DFT results

With r2SCAN, we obtain for La2Ge5 in Cmmm an imaginary part of the interband dielectric function at 3 eV of 16 and an imaginary part of the interband dielectric function at 5 eV of 9.3.